Calculated properties

Calculations on a BaS(100) (Fm-3m)/Ge(100) (Fd-3m) junction with r2SCAN+rVV10 yield a work of separation of 0.549 J/m², a shortest distance across of 2.39 Å and an interface dipole of -1.37 eV. Calculations on a Nb₂AlC(10-10) (P6₃/mmc)/NiB(010) (Cmcm) junction, fit 2 with r2SCAN+rVV10 yield a work of separation of 2.75 J/m², a shortest distance across of 2.23 Å and a contact potential of -1.01 eV. With r2SCAN+rVV10, we obtain for a SrMg₂As₂(0001) (P-3m1)/Cs₂SnCl₆(111) (Fm-3m) junction a work of separation of 0.525 J/m², a shortest distance across of 2.44 Å and an interface dipole of -1.29 eV. With r2SCAN+rVV10, we obtain for a Co₂MnSi(211) (Fm-3m)/KLaTe₂(0001) (R-3m) junction (remark: this method failed a lab check: work of separation) a work of separation of 0.444 J/m².